DFT results

[PBEsol (partly with r²SCAN force constants) + T-matrix and Boltzmann transport] 3C-SiC, Ru_C, charge state 0, defect concentration 1×10²⁰ cm⁻³, T = 300 K, within the RTA (remark: the same calculation in r2SCAN missed its lab check; may not be converged in the phonon mesh; from a small supercell, whose images affect the defect strongly): frequency at which the cumulative κL reaches 50% of its total = 4.5 THz, phonon mean free path at 50% cumulative thermal conductivity = 220 nm